DFT results

r2SCAN+rVV10 predicts that N$_2$H$_4$ adsorbed on the clean, buckled-dimer Ge(100)-p(2×2) surface (intact molecule, surface coverage 0.78 nm^-2) has a shortest bond from adsorbate N to surface Ge of 2.09 Å, a largest change in N-N bond length on adsorption of 0.019 Å and a largest change in N-H bond length on adsorption of 0.009 Å.